binary-encounter-Bethe (BEB) theory on Hartree-Fock orbitals with an ωB97M-V threshold run on gaseous In(CH2tBu)Cl2, name: dichloro(neopentyl)indium (remark: not checked against measurements) finished: electron-impact TICS at 12 eV = 0.270 Å², electron-impact TICS at 15 eV = 2.32 Å², electron-impact TICS at 20 eV = 7.38 Å², electron-impact TICS at 30 eV = 14.6 Å², electron-impact TICS at 50 eV = 20.9 Å², electron-impact TICS at 70 eV = 22.3 Å²
binary-encounter-Bethe (BEB) theory on Hartree-Fock orbitals with an ωB97M-V threshold run on gaseous C2F2, name: difluoroacetylene (remark: not checked against measurements) finished: electron-impact TICS at 12 eV = 0.130 Å², electron-impact TICS at 15 eV = 0.631 Å², electron-impact TICS at 20 eV = 1.31 Å², electron-impact TICS at 30 eV = 2.75 Å², electron-impact TICS at 50 eV = 4.39 Å², electron-impact TICS at 70 eV = 5.02 Å²
binary-encounter-Bethe (BEB) theory on Hartree-Fock orbitals with an ωB97M-V threshold run on gaseous B2(OH)4, name: tetrahydroxydiboron (remark: not checked against measurements) finished: electron-impact TICS at 12 eV = 0.0930 Å², electron-impact TICS at 15 eV = 0.465 Å², electron-impact TICS at 20 eV = 2.03 Å², electron-impact TICS at 30 eV = 5.19 Å², electron-impact TICS at 50 eV = 8.33 Å², electron-impact TICS at 70 eV = 9.47 Å²
binary-encounter-Bethe (BEB) theory on Hartree-Fock orbitals with an ωB97M-V threshold run on gaseous InCl3(OH2), name: aquatrichloroindium (remark: not checked against measurements) finished: electron-impact TICS at 12 eV = 0.198 Å², electron-impact TICS at 15 eV = 2.05 Å², electron-impact TICS at 20 eV = 5.56 Å², electron-impact TICS at 30 eV = 10.1 Å², electron-impact TICS at 50 eV = 14.1 Å², electron-impact TICS at 70 eV = 15.0 Å²
binary-encounter-Bethe (BEB) theory on Hartree-Fock orbitals with an ωB97M-V threshold run on gaseous SbF4, name: antimony tetrafluoride (remark: not checked against measurements) finished: electron-impact TICS at 12 eV = 0.0193 Å², electron-impact TICS at 15 eV = 0.134 Å², electron-impact TICS at 20 eV = 0.584 Å², electron-impact TICS at 30 eV = 2.65 Å², electron-impact TICS at 50 eV = 5.02 Å², electron-impact TICS at 70 eV = 6.08 Å²
binary-encounter-Bethe (BEB) theory on Hartree-Fock orbitals with an ωB97M-V threshold run on gaseous (SiCl3)2O, name: hexachlorodisiloxane (remark: not checked against measurements) finished: electron-impact TICS at 12 eV = 0.0367 Å², electron-impact TICS at 15 eV = 1.58 Å², electron-impact TICS at 20 eV = 6.85 Å², electron-impact TICS at 30 eV = 14.6 Å², electron-impact TICS at 50 eV = 21.2 Å², electron-impact TICS at 70 eV = 22.7 Å²
binary-encounter-Bethe (BEB) theory on Hartree-Fock orbitals with an ωB97M-V threshold run on gaseous InH2(OH), name: dihydrido(hydroxo)indium (remark: not checked against measurements) finished: electron-impact TICS at 12 eV = 0.162 Å², electron-impact TICS at 15 eV = 0.887 Å², electron-impact TICS at 20 eV = 2.27 Å², electron-impact TICS at 30 eV = 4.13 Å², electron-impact TICS at 50 eV = 5.93 Å², electron-impact TICS at 70 eV = 6.46 Å²
binary-encounter-Bethe (BEB) theory on Hartree-Fock orbitals with an ωB97M-V threshold run on gaseous SiH3(iBu), name: isobutylsilane (remark: not checked against measurements) finished: electron-impact TICS at 12 eV = 0.178 Å², electron-impact TICS at 15 eV = 1.48 Å², electron-impact TICS at 20 eV = 4.90 Å², electron-impact TICS at 30 eV = 10.0 Å², electron-impact TICS at 50 eV = 14.1 Å², electron-impact TICS at 70 eV = 14.8 Å²